Calculated properties

r2SCAN meta-GGA gives the (010) surface of TiTa2Mo (space group Immm) (4.6 Å film) a surface energy of 2.48 J/m².

r2SCAN meta-GGA gives the (110) surface of MnPtCuAl (space group F-43m) (10.6 Å film) a net magnetic moment of 1.06 μB per atom.